{"formula": "LuScW2N6", "sg": "Pc", "xc": "r2SCAN+rVV10", "formation energy from the elements [eV per atom]": -1.20}
{"formula": "Cs2MgH4", "sg": "Pnma", "xc": "r2SCAN+rVV10", "formation energy from the elements [eV per atom]": -0.32}